DFT results

Compound	Case	Functional	Result
Y-doped antipolar orthorhombic Pbca Hf0.5Zr0.5O2 with 6.25% Y on the cation sites and 1.56% charge-compensating O vacancies on the O sites	+2% biaxial strain relative to the polar phase's (001) plane, lowest-energy orientation for this phase, one Hf15Zr15Y2O63 SQS cell	r²SCAN+rVV10	effective CN of Y 6.4; mean bond length around Y 2.271 Å; effective CN of Hf 6.8; mean bond length around Hf 2.146 Å; effective CN of Zr 6.7; mean bond length around Zr 2.158 Å
Y-substituted ZrO2 in the tetragonal P42/nmc structure (12.5% of cation sites, filled layer by layer in adjacent planes normal to the polar phase's c axis) with charge-balancing vacancies on 3.12% of the O sublattice	variable-cell relaxation to zero stress, Zr28Y4O62 supercell	r²SCAN+rVV10	effective CN of Y 7.3; mean bond length around Y 2.315 Å; effective CN of Zr 6.8; mean bond length around Zr 2.154 Å; effective CN of O 3.5; mean bond length around O 2.170 Å